1. bismuth niobate [Pnna, No. 52], gap: HSE06, wavelength: 365, thickness: 500: r2SCAN with independent particles and HSE06's gap variation of the optical absorption onset with polarisation 0.08 eV, α at λ = 365 nm 0.00 per μm, theoretical maximum solar cell efficiency for a film 500 nm thick 0.0 %, independent-particle electronic dielectric constant 5.10, Abbe number Vd 23.8
2. Mg12Ca7Li2P12S2 [P3m1, No. 156], gap: G0W0, wavelength: 589, thickness: 500: r2SCAN with independent particles and G0W0's gap variation of the optical absorption onset with polarisation 0.06 eV, α at λ = 589 nm 0.00 per μm, theoretical maximum solar cell efficiency for a film 500 nm thick 0.4 %, independent-particle electronic dielectric constant 5.98
3. GaAsHCl [P3m1, No. 156]: r2SCAN with independent particles and HSE06's gap variation of the optical absorption onset with polarisation 2.51 eV, independent-particle electronic dielectric constant 5.27, theoretical maximum solar cell efficiency for a film 500 nm thick 17.7 %, α at λ = 589 nm 0.00 per μm
4. Cu4LiB10C10N10I5 [P1, No. 1], gap: HSE06, wavelength: 589, thickness: 500: r2SCAN+rVV10 with independent particles and HSE06's gap variation of the optical absorption onset with polarisation 2.27 eV, α at λ = 589 nm 5.18 per μm, theoretical maximum solar cell efficiency for a film 500 nm thick 27.1 %, independent-particle electronic dielectric constant 6.16
5. TcMnO3 [Pnma, No. 62]: r2SCAN+U with independent particles and r2SCAN+U's gap variation of the optical absorption onset with polarisation 0.24 eV, independent-particle electronic dielectric constant 8.29, α at λ = 589 nm 24.83 per μm, theoretical maximum solar cell efficiency for a film 50 nm thick 11.4 %
6. Ti4HgCa3O12 [P21/m, No. 11], gap: own, wavelength: 589, thickness: 500: r2SCAN with independent particles and r2SCANh's gap variation of the optical absorption onset with polarisation 0.05 eV, α at λ = 589 nm 0.00 per μm, theoretical maximum solar cell efficiency for a film 500 nm thick 0.5 %, independent-particle electronic dielectric constant 5.43, Abbe number Vd 15.9
7. SnGa2Se3 [P63mc, No. 186]: r2SCAN+rVV10 with independent particles and HSE06's gap variation of the optical absorption onset with polarisation 1.16 eV, independent-particle electronic dielectric constant 7.69, theoretical maximum solar cell efficiency for a film 500 nm thick 19.0 %, α at λ = 589 nm 1.33 per μm
8. rubidium auride [Fm-3m, No. 225]: r2SCAN with independent particles and HSE06's gap variation of the optical absorption onset with polarisation 0.00 eV, independent-particle electronic dielectric constant 4.47, theoretical maximum solar cell efficiency for a film 500 nm thick 9.8 %, α at λ = 589 nm 0.00 per μm